formula  symmetry  functional  remark  top zone-centre optical mode [cm-1]
tetragonal Ba2TiGe2O8 (barium titanium germanate)  No. 100  r2SCAN  without LO-TO splitting  901